Calculated properties

With r2SCAN, we obtain for interstitial B in boron nitride (space group F-43m, no. 216) (charge +3) (remark: such values missed their lab check, which had only other elements) an initial-state B 1s binding-energy shift from the perfect crystal (one atom 0.0 Å from the defect's centre) of 5.53 eV and an initial-state B 1s binding-energy shift from the perfect crystal (mean over 6 atoms 2.0 Å from the defect's centre) of 2.97 eV.